{"formula": "a regular Ge-Ge bond with added H near the interface of GeO2 on Ge(001) (model 2)", "case": "0.0 Å into the Ge from interface 1", "xc": "DFT (r2SCAN)", "remark": "one site in one model; the passivant doesn't stay bonded at the defect; not checked against measurements", "BE relative to gas-phase atomic H (EF − EV = 0 in Ge, positive = favorable binding) [eV]": 2.51, "binding energy Eb with respect to a free H atom (EF at Ge mid-gap, Eb > 0 if bound) [eV]": 2.38, "H detachment energy to a free atom (electron chemical potential at the Ge conduction band bottom, positive if bound) [eV]": 2.24}
{"formula": "a Si dangling bond (backed by three Si) with added H near the interface of HfO2/SiO2 on Si(001)", "case": "0.7 Å into the Si from interface 4, the lower (001) face of Si against SiO2", "xc": "HISS", "remark": "one site in one model; a lower structure may be missing; the same calculation in HSE06 missed its lab check", "binding energy Eb referenced to an isolated H atom, positive for a bound state, with the defect charge unchanged at 0 [eV]": 3.37, "BE relative to gas-phase atomic H (EF − EV = 0 in Si, positive = favorable binding) [eV]": 3.37, "binding energy Eb with respect to a free H atom (EF at Si mid-gap, Eb > 0 if bound) [eV]": 3.37, "H detachment energy to a free atom (electron chemical potential at the Si conduction band bottom, positive if bound) [eV]": 3.07}
{"formula": "N on O's site with added H near the interface of amorphous Al2O3 on amorphous InGa3Zn2O8", "case": "0.2 Å into the amorphous InGa3Zn2O8 from interface 1", "xc": "hybrid DFT (HSE06)", "remark": "one site in one model; a nearby site is lower; a lower state of another sort isn't counted; includes a wider rearrangement of the stack; an unsure charge correction; the passivant doesn't stay bonded at the defect; its depth differs with its charge; not checked against measurements", "energy released on binding a free H atom, with the Fermi level at the valence-band maximum of amorphous InGa₃Zn₂O₈ [eV]": 6.21}
{"formula": "V_O–H complex near the o-HfO₂(100)/a-SiO₂ interface", "case": "0.3 Å into the orthorhombic HfO2 from interface 1", "xc": "HISS", "remark": "one site in one model; includes a wider rearrangement of the stack; not checked against measurements", "binding energy Eb referenced to an isolated H atom, positive for a bound state, with the defect charge unchanged at +1 [eV]": 3.80, "binding energy Eb referenced to an isolated H atom, positive for a bound state, with the defect charge unchanged at -1 [eV]": 3.21, "binding energy (positive if bound) relative to a free H atom (Fermi level at the CBM of orthorhombic HfO2) [eV]": 2.17}
{"formula": "•N≡Si2Ga dangling bond with an added H, near the interface of Si₃N₄ on polar-face Al₀.₂₅Ga₀.₇₅N", "case": "1.3 Å into the amorphous Si3N4 from interface 1, the metal face, (0001), of Al0.25Ga0.75N against Si3N4", "xc": "HISS", "remark": "one site in one model; a lower structure may be missing; not checked against measurements", "energy cost of removing the bound H as a free atom with EF at mid-gap of Al₀.₂₅Ga₀.₇₅N [eV]": 3.94, "energy gain on capture of a neutral H atom from vacuum (Fermi level at the Al₀.₂₅Ga₀.₇₅N conduction-band minimum, positive if exothermic) [eV]": 1.64}
{"formula": "substitutional carbon (C_O) with additional hydrogen near the a-Al₂O₃/a-InGaZnO₄ heterointerface", "case": "6.3 Å into the amorphous InGaZnO4 from interface 2", "xc": "HISS", "remark": "one site in one model; includes a wider rearrangement of the stack; an unsure charge correction; the passivant doesn't stay bonded at the defect; not checked against measurements", "binding energy Eb referenced to an isolated H atom, positive for a bound state, with the defect charge unchanged at +4 [eV]": -0.12}
{"formula": "V_O–H complex near the o-Hf₀.₅Zr₀.₅O₂(100)/a-SiO₂ interface", "case": "5.7 Å into the amorphous SiO2 from interface 1", "xc": "hybrid DFT (HSE06)", "remark": "one site in one model; includes a wider rearrangement of the stack; the passivant doesn't stay bonded at the defect; its depth differs with its charge; not checked against measurements", "binding energy Eb referenced to an isolated H atom, positive for a bound state, with the defect charge unchanged at +2 [eV]": 0.67}
{"formula": "O vacancy with added H near the amorphous HfO₂/amorphous In₂O₃ interface", "case": "5.4 Å into the amorphous HfO2 from interface 1", "xc": "HISS", "remark": "one site in one model; the defect moves or rebonds away from this site; a lower structure may be missing; the passivant doesn't stay bonded at the defect; includes a wider rearrangement of the stack; not checked against measurements", "energy released on binding a free H atom, with the Fermi level at the valence-band maximum of amorphous In₂O₃ [eV]": 5.86, "binding energy of H relative to a free H atom (positive if bound), Fermi level at midgap of amorphous In₂O₃ [eV]": 4.38, "energy required to remove the H atom to a free atom, with the Fermi level at the CBM of amorphous In₂O₃ [eV]": 2.90}
{"formula": "O vacancy with added H near the interface of amorphous Al₂O₃ on SnO(001)", "case": "2.7 Å into the SnO from interface 1", "xc": "HISS", "remark": "one site in one model; includes a wider rearrangement of the stack; the passivant doesn't stay bonded at the defect; not checked against measurements", "binding energy Eb referenced to an isolated H atom, positive for a bound state, with the defect charge unchanged at +2 [eV]": 1.97}
{"formula": "a Ga dangling bond (backed by three N) with added H near the interface of SiO2 on GaN(1-100)", "case": "0.7 Å into the GaN from interface 2", "xc": "DFT (r2SCAN)", "remark": "one site in one model; a lower structure may be missing; a form with H as a separate proton is probably lower; not checked against measurements", "binding energy Eb referenced to an isolated H atom, positive for a bound state, with the defect charge unchanged at 0 [eV]": 3.32, "energy cost of removing the bound H as a free atom with the Fermi energy at the valence band edge Ev of GaN [eV]": 1.08}
{"formula": "N on O's site with added H near the interface of amorphous SiO2 on amorphous InGaZnO4", "case": "6.5 Å into the amorphous InGaZnO4 from interface 1", "xc": "hybrid DFT (HSE06)", "remark": "one site in one model; includes a wider rearrangement of the stack; its depth differs with its charge; not checked against measurements", "binding energy Eb referenced to an isolated H atom, positive for a bound state, with the defect charge unchanged at +1 [eV]": 3.32}
{"formula": "•N≡Si2Ga dangling bond with an added H, near the interface of Si₃N₄ on polar-face GaN", "case": "1.4 Å into the amorphous Si3N4 from interface 1, the Ga face, (0001), of GaN against Si3N4", "xc": "DFT (r2SCAN)", "remark": "one site in one model; the carrier is trapped on other atoms nearby; a lower structure may be missing; a form with H as a separate proton is probably lower; not checked against measurements", "binding energy Eb referenced to an isolated H atom, positive for a bound state, with the defect charge unchanged at 0 [eV]": 4.00, "energy cost of removing the bound H as a free atom with the Fermi energy at the valence band edge Ev of GaN [eV]": 4.00}
{"formula": "Si-site C complexed with H in the vicinity of the interface between SiO₂ and basal-plane 4H-SiC", "case": "3.8 Å into the 4H-SiC from interface 2, the C face, (000-1), of 4H-SiC against SiO2", "xc": "hybrid DFT (HSE06)", "remark": "one site in one model; the passivant doesn't stay bonded at the defect; not checked against measurements", "binding energy Eb referenced to an isolated H atom, positive for a bound state, with the defect charge unchanged at 0 [eV]": 1.88, "H binding energy Eb (vs. free atom, positive = bound, EF at the 4H-SiC VBM) [eV]": 3.30, "energy released on binding a free H atom with the Fermi level in the middle of the 4H-SiC band gap [eV]": 1.88}
{"formula": "B on Si's site with added H near the interface of pseudomorphic Si0.75Ge0.25 on Si(001)", "case": "0.7 Å into the Si0.75Ge0.25 from interface 1", "xc": "DFT (r2SCAN)", "remark": "one site in one model; not checked against measurements", "energy cost of removing the bound H as a free atom with the Fermi energy at the valence band edge Ev of Si₀.₇₅Ge₀.₂₅ [eV]": 1.92, "energy cost of removing the bound H as a free atom with EF at mid-gap of Si₀.₇₅Ge₀.₂₅ [eV]": 1.63, "energy gain on capture of a neutral H atom from vacuum (Fermi level at the Si₀.₇₅Ge₀.₂₅ conduction-band minimum, positive if exothermic) [eV]": 1.35}
{"formula": "near-interface V_O–H complex for SiO₂ on Si₀.₇₅Ge₀.₂₅(110) pseudomorphically strained to Si", "case": "0.3 Å into the amorphous SiO2 from interface 1", "xc": "DFT (r2SCAN)", "remark": "one site in one model; not checked against measurements", "binding energy Eb referenced to an isolated H atom, positive for a bound state, with the defect charge unchanged at 0 [eV]": 1.61, "energy cost of removing the bound H as a free atom with the Fermi energy at the valence band edge Ev of Si₀.₇₅Ge₀.₂₅ [eV]": 1.75, "energy cost of removing the bound H as a free atom with EF at mid-gap of Si₀.₇₅Ge₀.₂₅ [eV]": 1.61, "energy gain on capture of a neutral H atom from vacuum (Fermi level at the Si₀.₇₅Ge₀.₂₅ conduction-band minimum, positive if exothermic) [eV]": 1.61}
{"formula": "dangling Si bond with mixed Si2O back-bonding and added H, near the interface of Hf₀.₅Zr₀.₅O₂/SiO₂ on Si(001)", "case": "0.5 Å into the Si from interface 4, the lower (001) face of Si against SiO2", "xc": "hybrid DFT (HSE06)", "remark": "one site in one model; a lower structure may be missing; this method missed its lab check", "binding energy Eb referenced to an isolated H atom, positive for a bound state, with the defect charge unchanged at 0 [eV]": 3.64, "BE relative to gas-phase atomic H (EF − EV = 0 in Si, positive = favorable binding) [eV]": 3.39, "binding energy Eb with respect to a free H atom (EF at Si mid-gap, Eb > 0 if bound) [eV]": 3.64, "H detachment energy to a free atom (electron chemical potential at the Si conduction band bottom, positive if bound) [eV]": 3.61}
{"formula": "indium dangling bond with two As neighbours and one O neighbour plus an added H atom, near an Al₂O₃/InAs(001) (In-terminated) interface", "case": "0.5 Å into the InAs from interface 2, the lower cation-terminated (001) face of InAs against Al2O3", "xc": "DFT (r2SCAN)", "remark": "one site in one model; a lower structure may be missing; not checked against measurements", "binding energy Eb referenced to an isolated H atom, positive for a bound state, with the defect charge unchanged at 0 [eV]": 2.45}